Calculated properties

| formula | case | functional | remark | net Bader charge on the molecule [e] | internuclear distance of the longest bond in the molecule [Å] | displacement of the most displaced atom of the amorphous host [Å] | glass-network distortion energy ΔE_dist [eV] |
|---|---|---|---|---|---|---|---|
| compacted SiO₂ glass | one CO2 molecule, most favorable site in one cell, center to nearest glass atom 2.01 Å before insertion, shortest contact after insertion 2.47 Å for C–O, no thermal motion | r²SCAN+rVV10 | the glass is a bond-switching model | -0.04 | 1.172 | 0.45 | 0.26 |